Calculated properties

[r2SCAN ΔSCF on HSE06 geometries] Al₂O₃/4H-SiC(0001) interface, O atom (bonded to 4 Al at 1.85 to 2.27 Å; 2.4 Å from the defect's centre; 2.2 Å into the amorphous Al2O3 from the interface at the C face (000-1) of 4H-SiC) at an O vacancy (charge +2; 2.1 Å into the amorphous Al2O3 from the interface at the C face (000-1) of 4H-SiC) in a stack (remark: atoms' shifts narrowly missed their lab check; one small model of the interface; includes a wider rearrangement of the stack): ΔBE(O 1s) vs. the interior mean of defect-free amorphous Al₂O₃ = 1.02 eV
[HSE06 ΔSCF] Hf₀.₅Zr₀.₅O₂/SiO₂/Si(001), O atom (bonded to 1 Si at 1.59 Å and 1 Zr at 1.98 Å with an angle of 170°; 2.4 Å from the defect's centre; 0.1 Å into the amorphous SiO2 from the SiO2/Hf0.5Zr0.5O2 interface nearest the channel's lower face) at interstitial H (charge -1; 1.6 Å into the amorphous Hf0.5Zr0.5O2 from the SiO2/Hf0.5Zr0.5O2 interface nearest the channel's lower face) in a stack (remark: atoms' shifts narrowly missed their lab check; one small model of the interface; includes a wider rearrangement of the stack): O 1s binding energy shift with respect to the average peak position within the amorphous SiO₂ on top of the channel without the defect = -1.39 eV
[PBEsol ΔSCF on HSE06 geometries] amorphous Al2O3 on β-Ga2O3(-201), O atom (bonded to 3 Al at 1.73 to 1.87 Å; 2.4 Å from the defect's centre; 2.0 Å into the amorphous Al2O3 from the interface) at an O vacancy (charge +2; 1.0 Å into the amorphous Al2O3 from the interface) in a stack (remark: atoms' shifts narrowly missed their lab check; one small model of the interface; the glass has partly ordered): ΔEB(O 1s) relative to the same atom in the defect-free system = 1.32 eV, initial-state component of the O 1s CLS vs. the same atom in the defect-free cell = 1.22 eV, final-state relaxation contribution to the O 1s BE shift vs. the same atom with no defect = 0.10 eV
[r2SCAN ΔSCF on HSE06 geometries] HfO₂ on In₂O₃ (both amorphous), O atom (bonded to 1 O at 1.44 Å, 2 Hf at 2.25 to 2.37 Å and 1 La at 2.47 Å; bonded to the added La; 2.4 Å into the amorphous HfO2 from the interface) at an O vacancy with 2 La in place of 2 Hf beside it (charge +2; 1.5 Å into the amorphous HfO2 from the interface) in a stack (remark: atoms' shifts narrowly missed their lab check; one small model of the interface; includes a wider rearrangement of the stack): ΔEB(O 1s) relative to the same atom in the defect-free system = 3.00 eV
[r2SCAN ΔSCF on HSE06 geometries] HfO₂/SiO₂/Si(001), O atom (bonded to 3 Hf at 1.99 to 2.68 Å; 2.5 Å from the defect's centre; 3.3 Å into the amorphous HfO2 from the SiO2/HfO2 interface nearest the channel's upper face) at an O vacancy (charge 0; 1.6 Å into the amorphous HfO2 from the SiO2/HfO2 interface nearest the channel's upper face) in a stack (remark: atoms' shifts narrowly missed their lab check; one small model of the interface; atoms move off their sites; the defect has rebonded away from its first site; includes this model's interface dipole): O 1s binding energy shift with respect to the average peak position within the amorphous SiO₂ on top of the channel without the defect = -2.60 eV
[HSE06 ΔSCF on r2SCAN geometries] amorphous InGaZnO_x (In/Ga/Zn molar ratio 5/1/3), O atom (neighbours Zn at 1.91 Å (which has 4 O), Zn at 1.97 Å (4 O), In at 2.20 Å (4 O), In at 2.33 Å (4 O); 2.63 Å from the defect) at an O vacancy with one H 2.5 Å away (charge -1; as H on metal; the missing O was bonded to 3 In and 1 Zn; the metals nearest to the vacant site are In at 1.6 Å, In at 1.8 Å, Zn at 2.7 Å, In at 2.7 Å and In at 3.3 Å) (remark: not checked against measurements; a learned potential made the glass; metals trap two of the electrons, and in HSE06 such forms are almost never as stable as charge +1; without the cell's charged background, about 0.2 eV higher per unit of positive charge): O 1s core-level shift (CLS) from the mean O binding energy in the pristine film = -0.60 eV
[PBEsol ΔSCF on HSE06 geometries] ZrO₂ on Al₂O₃ (both amorphous), O atom (bonded to 2 Al at 1.79 to 1.98 Å and 1 Zr at 2.04 Å; 4.8 Å from the defect's centre; 0.2 Å into the amorphous Al2O3 from the interface) at an O vacancy (charge 0; 0.9 Å into the amorphous Al2O3 from the interface) in a stack (remark: atoms' shifts narrowly missed their lab check; one small model of the interface; includes a wider rearrangement of the stack; includes this model's interface dipole): ΔBE(O 1s) vs. the interior mean of defect-free amorphous ZrO₂ = 0.31 eV, O 1s binding energy shift due to initial-state effects, relative to the line averaged over the interior of the amorphous ZrO₂ before the defect is introduced = -0.26 eV, final-state contribution to the O 1s core-level shift relative to the mean line inside defect-free amorphous ZrO₂ = 0.57 eV
[r2SCAN ΔSCF] amorphous GaZnO_x (Ga/Zn = 2/1), O atom (neighbours Ga at 1.84 Å (which has 4 O), Ga at 1.90 Å (4 O), Ga at 1.93 Å (4 O); 2.56 Å from the defect) at an O vacancy holding one H (charge +1; as H on metal; the missing O was bonded to 2 Ga and 1 Zn; nearest metals Ga at 1.9 Å, Zn at 2.0 Å, Ga at 2.5 Å, Ga at 2.5 Å and Zn at 3.5 Å) (remark: not checked against measurements; a learned potential made the glass; includes a lasting rearrangement of the glass; without the cell's charged background, about 0.2 eV higher per unit of positive charge): O 1s core-level shift (CLS) from the mean O binding energy in the pristine film = 0.99 eV
[HSE06 ΔSCF on r2SCAN geometries] amorphous InGaZnO_x (In/Ga/Zn molar ratio 2/3/1), O atom (neighbours Ga at 1.80 Å (which has 4 O), Ga at 1.95 Å (5 O), In at 2.14 Å (5 O); 2.65 Å from the defect) at interstitial H (charge -1; as H on metal; nearest metals In at 1.9 Å, In at 1.9 Å, In at 2.8 Å, Ga at 3.0 Å and Ga at 3.1 Å) (remark: not checked against measurements; a learned potential made the glass; usually not the lowest form at this charge; includes a lasting rearrangement of the glass; without the cell's charged background, about 0.2 eV higher per unit of positive charge): O 1s core-level shift (CLS) from the mean O binding energy in the pristine film = -1.03 eV
[r2SCAN ΔSCF on HSE06 geometries] monoclinic-phase (001) HfO₂ on top of a-SiO₂, O atom (bonded to 4 Hf at 2.06 to 2.26 Å; 2.6 Å from the defect's centre; 2.4 Å into the monoclinic HfO2 from the interface) at an O vacancy (charge -2; 3.5 Å into the monoclinic HfO2 from the interface) in a stack (remark: atoms' shifts narrowly missed their lab check; one small model of the interface): ΔEB(O 1s) relative to the same atom in the defect-free system = -0.34 eV
[LAK ΔSCF on r2SCAN geometries] amorphous Ga2O3, O atom (of a hydroxyl; neighbours Ga at 1.88 Å (which has 4 O), Ga at 1.96 Å (6 O); H at 0.978 Å; 0.98 Å from the defect) at interstitial H (charge +1; as a hydroxyl; nearest metals Ga at 2.4 Å, Ga at 2.5 Å, Ga at 2.5 Å, Ga at 2.6 Å and Ga at 3.0 Å) (remark: a learned potential made the glass; without the cell's charged background, about 0.2 eV higher per unit of positive charge): O 1s core-level shift (CLS) from the mean O binding energy in the pristine film = 1.42 eV
[PBEsol ΔSCF on r2SCAN geometries] monoclinic HfO2(001) between TaN(001) electrodes, O atom (bonded to 2 Hf at 1.90 to 1.95 Å with an angle of 140°; 2.5 Å from the defect's centre; 2.7 Å into the monoclinic HfO2(001) from the electrode's outer plane) at an O vacancy (1.9 Å into the monoclinic HfO2(001) from the electrode's outer plane) in a stack (remark: atoms' shifts narrowly missed their lab check; one small model of the interface; the stack has a lower, rebuilt form; atoms move off their sites): ΔEB(O 1s) relative to the same atom in the defect-free system = -0.31 eV, initial-state component of the O 1s CLS vs. the same atom in the defect-free cell = -0.08 eV, final-state relaxation contribution to the O 1s BE shift vs. the same atom with no defect = -0.23 eV
[PBEsol ΔSCF on r2SCAN+rVV10 geometries] a-Si₃N₄ with 4.3 NH₂ sites and 4.3 NH sites per nm² of surface, O atom (in a molecule with no bond to the surface; bonded to H and C; accepting an H bond from N, donating an H bond to N) of intact adsorbed EtOH, coverage 0.86 per nm² (remark: not checked against measurements; one small patch, and a learned potential made the glass; the surface is metastable, as it has a lower form): O 1s core-level binding-energy shift from O bonded to H and C in ethanol vapor = -2.44 eV
[PBEsol ΔSCF on HSE06 geometries] amorphous Al2O3 on amorphous InGaZn4O7, O atom (bonded to 1 Al at 1.91 Å, 1 Zn at 2.05 Å and 2 In at 2.17 to 2.28 Å; 2.5 Å from the defect's centre; 0.5 Å into the amorphous InGaZn4O7 from the interface) at interstitial O (charge -2; 0.6 Å into the amorphous Al2O3 from the interface) in a stack (remark: atoms' shifts narrowly missed their lab check; one small model of the interface; includes a wider rearrangement of the stack): ΔEB(O 1s) relative to the same atom in the defect-free system = -0.50 eV, initial-state component of the O 1s CLS vs. the same atom in the defect-free cell = -0.39 eV, final-state relaxation contribution to the O 1s BE shift vs. the same atom with no defect = -0.11 eV
[r2SCAN ΔSCF on r2SCAN+rVV10 geometries] (100)-oriented Si₀.₅Ge₀.₅ with a bare surface (tilted dimers, p(2×2) superstructure), O atom (bonded to 2 O) of intact adsorbed O3, coverage 0.82 per nm² (remark: not checked against measurements; one random arrangement of the alloy; at best metastable, as a reacted form is lower; less sure, as electrons probably drifted into a level that the hole pulls down): core-level O 1s binding-energy shift relative to O bonded to 2 O in gaseous O₃ = -9.44 eV, screening contribution to the O 1s CLS vs. O bonded to 2 O in gas-phase O₃ = -4.48 eV
[PBEsol ΔSCF on HSE06 geometries] Al₂O₃ on (001) silicon, O atom (bonded to 3 Al at 1.70 to 1.95 Å; 3.8 Å from the defect's centre; 2.8 Å into the amorphous Al2O3 from the interface) at interstitial H (charge -1; 0.9 Å into the Si from the interface) in a stack (remark: atoms' shifts narrowly missed their lab check; one small model of the interface): ΔEB(O 1s) relative to the same atom in the defect-free system = 1.02 eV, initial-state component of the O 1s CLS vs. the same atom in the defect-free cell = 0.80 eV, final-state relaxation contribution to the O 1s BE shift vs. the same atom with no defect = 0.22 eV
[PBEsol ΔSCF on r2SCAN geometries] orthorhombic Hf0.5Zr0.5O2 between W(001) electrodes with 6.0 more O per nm², O atom (bonded to 2 W at 1.99 to 2.11 Å and 1 Hf at 2.04 Å; 2.9 Å from the defect's centre; 1.3 Å outside the electrode's outer plane that the polarization points away from) at N on O's site (1.3 Å outside the electrode's outer plane that the polarization points away from) in a stack (remark: atoms' shifts narrowly missed their lab check; one small model of the interface; the stack has a lower, rebuilt form; the shift's zero is unsure by a few tenths of an eV): O 1s BE shift with respect to the mean pristine orthorhombic Hf₀.₅Zr₀.₅O₂ line between 3 and 5.5 Å from the metal = -0.49 eV, initial-state part of the O 1s shift (relative to the mean line 3 to 5.5 Å from the metal in the orthorhombic Hf0.5Zr0.5O2 without the defect) = 0.11 eV, final-state (screening) part of the O 1s shift (relative to the mean line 3 to 5.5 Å from the metal in the orthorhombic Hf0.5Zr0.5O2 without the defect) = -0.60 eV
[LAK ΔSCF on r2SCAN geometries] amorphous In-Ga oxide (In:Ga = 1:5), O atom (neighbours Ga at 1.83 Å (which has 4 O), Ga at 1.97 Å (5 O), In at 2.07 Å (4 O); 2.43 Å from the defect) at an O vacancy holding one H (charge +1; as H on metal; the missing O was bonded to 1 In and 2 Ga; nearest metals Ga at 1.7 Å, In at 2.2 Å, Ga at 2.8 Å, Ga at 3.0 Å and Ga at 3.3 Å) (remark: not checked against measurements; a learned potential made the glass; includes a lasting rearrangement of the glass; without the cell's charged background, about 0.2 eV higher per unit of positive charge): O 1s core-level shift (CLS) from the mean O binding energy in the pristine film = 0.46 eV
[LAK ΔSCF on r2SCAN geometries] low-density non-crystalline InGaZnO₄ (mass density 5.53 g/cm³), O atom (of a hydroxyl; neighbours Ga at 2.01 Å (which has 5 O), Zn at 2.02 Å (5 O), Ga at 2.21 Å (5 O); H at 0.976 Å; 0.98 Å from the defect) at two interstitial H from a split H2 (charge 0; as one H on metal and a hydroxyl; the metals nearest to either H are Zn at 1.6 Å, Ga at 2.4 Å, Zn at 2.5 Å, Ga at 2.6 Å and Zn at 2.7 Å) (remark: a learned potential made the glass): O 1s core-level shift (CLS) from the mean O binding energy in the pristine film = 1.49 eV
[r2SCAN ΔSCF on HSE06 geometries] HfO2/SiO2 on Si0.75Ge0.25(001) strained to Si, O atom (bonded to 1 B at 1.33 Å and 1 Si at 1.66 Å with an angle of 136°; bonded to the added B; 0.2 Å into the Si0.75Ge0.25 from the Si0.75Ge0.25/SiO2 interface at the channel's lower face) at a Si dangling bond (backed by two Ge and one O) with B in place of the Si (charge 0; 0.9 Å into the Si0.75Ge0.25 from the Si0.75Ge0.25/SiO2 interface at the channel's lower face) in a stack (remark: atoms' shifts narrowly missed their lab check; one small model of the interface; the alloy is an ordered stand-in; includes this model's interface dipole): O 1s binding energy shift with respect to the average peak position within the amorphous SiO₂ on top of the channel without the defect = -0.65 eV
[HSE06 ΔSCF on r2SCAN+rVV10 geometries] fluorinated ZnO(101̄0) (wurtzite) with F at 11.9 per nm², O atom (in C5H7O2; bonded to C, and to Zn of the surface; accepting an H bond from O) of reacted acetylacetone (enol) (split into C5H7O2 (on Zn) and H (on O)), coverage 0.75 per nm² (remark: not checked against measurements; the surface is metastable, as it has a lower form; other products may be lower): core-level shift (CLS) of O 1s with respect to O bound to C in the free acetylacetone molecule = 0.83 eV
[PBEsol ΔSCF on r2SCAN+rVV10 geometries] uncovered (111) face of copper, O atom (bonded to C and Ge, and to Cu of the surface; O-C 1.42 Å, O-Ge 2.03 Å, O-surface Cu 1.99 Å; one of 2 alike) of intact adsorbed Ge(OMe)4, coverage 1.14 per nm² (remark: not checked against measurements; at best metastable, as a reacted form is lower): core-level O 1s binding-energy shift (relative to O bonded to C and Ge in gaseous Ge(OMe)4, after adding the adsorbate-free surface's work function) = -2.51 eV
[PBEsol ΔSCF on HSE06 geometries] layer of (100)-oriented o-Hf₀.₅Zr₀.₅O₂ with an amorphous Al₂O₃ underlayer, O atom (bonded to 2 Al at 1.85 to 1.94 Å, 1 Hf at 2.29 Å and 1 Zr at 2.34 Å; 2.4 Å from the defect's centre; 0.3 Å into the amorphous Al2O3 from the interface) at an O vacancy (charge 0; at the interface) in a stack (remark: atoms' shifts narrowly missed their lab check; one small model of the interface; the alloy is an ordered stand-in; includes this model's interface dipole): O 1s binding-energy shift relative to the defect-free orthorhombic Hf₀.₅Zr₀.₅O₂ mean line = 0.29 eV, initial-state component of the O 1s BE shift with respect to the mean line in undefected orthorhombic Hf₀.₅Zr₀.₅O₂ = 0.04 eV, screening part of the O 1s XPS chemical shift, measured from the mean line position within the orthorhombic Hf₀.₅Zr₀.₅O₂ with the defect absent = 0.25 eV
[RPBE ΔSCF on r2SCAN+rVV10 geometries] bare TiN(100), O atom (bonded to W, and to Ti of the surface) of intact adsorbed WOCl4, coverage 0.86 per nm² (remark: not checked against measurements): ΔBE(O 1s) vs. O bonded to W in WOCl₄(g) (adsorbate-free surface work function Φ added) = -5.87 eV
[HSE06 ΔSCF] HfO₂ on InGa₃Zn₂O₈ (both amorphous), O atom (bonded to 3 Hf at 2.07 to 2.20 Å and 1 In at 2.45 Å; 2.5 Å from the defect's centre; 0.6 Å into the amorphous HfO2 from the interface) at an O vacancy (charge 0; 2.0 Å into the amorphous HfO2 from the interface) in a stack (remark: atoms' shifts narrowly missed their lab check; one small model of the interface; this charge may be bound only by the small cell): ΔEB(O 1s) relative to the same atom in the defect-free system = -0.04 eV
[r2SCAN ΔSCF on HSE06 geometries] Al₂O₃ on In₃GaZn₂O₈ (both amorphous), O atom (bonded to 3 Al at 1.77 to 1.81 Å; 2.7 Å from the defect's centre; 1.1 Å into the amorphous Al2O3 from the interface) at an O vacancy (charge +2; 1.1 Å into the amorphous In3GaZn2O8 from the interface) in a stack (remark: atoms' shifts narrowly missed their lab check; one small model of the interface; includes a wider rearrangement of the stack): ΔBE(O 1s) vs. the interior mean of defect-free amorphous Al₂O₃ = 1.47 eV
[r2SCAN ΔSCF] amorphous In-Zn oxide (In:Zn = 1:2), O atom (of those within 4 Å) whose 1s level changes most at an O vacancy (charge +2) (remark: not checked against measurements; a learned potential made the glass; without the cell's charged background, about 0.2 eV higher per unit of positive charge; some sites aren't minima in HSE06; some sites include a lasting rearrangement of the glass): mean shift in O 1s core-electron binding energy (ΔCEBE) across 31 sites, measured from the oxygen average in the defect-free film = 0.31 eV, O 1s core-level binding energy shift relative to the O average in the defect-free film (minimum over 31 sites) = -0.88 eV, O 1s chemical shift with respect to the average O 1s binding energy in the defect-free film, highest of 31 sites = 1.01 eV, O 1s core-level shift (CLS) from the mean O 1s binding energy of the defect-free film, averaged over the 3 sites with 2 In and 1 Zn nearest neighbours = -0.06 eV, O 1s core-level shift (CLS) from the mean O 1s binding energy of the defect-free film, averaged over the 8 sites with 2 In and 2 Zn nearest neighbours = 0.29 eV, O 1s core-level shift (CLS) from the mean O 1s binding energy of the defect-free film, averaged over the 10 sites with 1 In and 3 Zn nearest neighbours = 0.45 eV
[HSE06 ΔSCF on r2SCAN geometries] amorphous GaZnO_x (Ga/Zn = 5/1), O atom (neighbours Ga at 1.85 Å (which has 4 O), Ga at 1.90 Å (4 O), Ga at 1.91 Å (5 O); 2.31 Å from the defect) at an O vacancy with one H 2.1 Å away (charge -1; as H on metal; the missing O was bonded to 3 Ga; the metals nearest to the vacant site are Ga at 1.5 Å, Ga at 1.7 Å, Ga at 2.5 Å, Ga at 3.5 Å and Zn at 3.5 Å) (remark: not checked against measurements; a learned potential made the glass; metals trap two of the electrons; without the cell's charged background, about 0.2 eV higher per unit of positive charge): O 1s core-level shift (CLS) from the mean O binding energy in the pristine film = -0.59 eV
[PBEsol ΔSCF on HSE06 geometries] Si4O5N2 on Si(001), added O atom (bonded to 2 Si at 1.58 to 1.78 Å with an angle of 127°; 3.3 Å into the amorphous Si4O5N2 from the interface) at a Si dangling bond (backed by two N and one O) with added O (charge -1; 2.7 Å into the amorphous Si4O5N2 from the interface) in a stack (remark: atoms' shifts narrowly missed their lab check; one small model of the interface): ΔBE(O 1s) vs. the interior mean of defect-free amorphous Si₄O₅N₂ = -2.16 eV, O 1s binding energy shift due to initial-state effects, relative to the line averaged over the interior of the amorphous Si₄O₅N₂ before the defect is introduced = -1.91 eV, final-state contribution to the O 1s core-level shift relative to the mean line inside defect-free amorphous Si₄O₅N₂ = -0.25 eV
[r2SCAN ΔSCF] cuprite cuprous oxide, Cl_O–Hᵢ, charge 0, atom: O with 4 Cu at 1.82 to 1.96 Å, 2.0 Å from the defect (remark: such values missed their lab check): O 1s core-level shift relative to the perfect crystal = -0.46 eV, initial-state contribution to the O 1s core-level shift relative to the perfect crystal = -0.37 eV, screening contribution to the O 1s binding-energy shift with respect to the pristine crystal = -0.09 eV
[PBEsol ΔSCF on r2SCAN geometries] rhombohedral lanthanum aluminate, N_O–V_O, charge +1, atom: O with 2 Al at 1.77 to 1.89 Å and 4 La at 2.55 to 2.90 Å, 3.8 Å from the defect (remark: such values missed their lab check): O 1s core-level shift relative to the perfect crystal = 0.54 eV
[HSE06 ΔSCF on r2SCAN geometries] amorphous InGaZnO_x (In/Ga/Zn molar ratio 1/3/2), O atom (neighbours Ga at 1.82 Å (which has 3 O), Ga at 1.91 Å (4 O), Zn at 1.96 Å (4 O); 2.69 Å from the defect) at an O vacancy with one H 2.2 Å away (charge -1; as H on metal; the missing O was bonded to 3 Ga; the metals nearest to the vacant site are Ga at 1.6 Å, Ga at 1.6 Å, Ga at 2.5 Å, Ga at 3.2 Å and Ga at 3.3 Å) (remark: not checked against measurements; a learned potential made the glass; metals trap two of the electrons, and in HSE06 such forms are almost never as stable as charge +1; without the cell's charged background, about 0.2 eV higher per unit of positive charge): O 1s core-level shift (CLS) from the mean O binding energy in the pristine film = -0.56 eV